Calculated properties

SiO2 on the polar faces of 4H-SiC, Si atom (bonded to 3 O at 1.61 to 1.66 Å and 1 Si at 2.41 Å; 1.3 Å from the defect's centre; 3.6 Å into the amorphous SiO2 from the interface at the Si face (0001) of 4H-SiC) at an O vacancy (charge +2; 2.7 Å into the amorphous SiO2 from the interface at the Si face (0001) of 4H-SiC) in a stack | PBEsol ΔSCF on HSE06 geometries (remark: atoms' shifts narrowly missed their lab check; one small model of the interface; the frozen core made Si's shifts 12% too large in test molecules; includes this model's interface dipole) | final-state contribution to the Si 2p core-level shift relative to the mean line inside defect-free 4H-SiC: 1.09 eV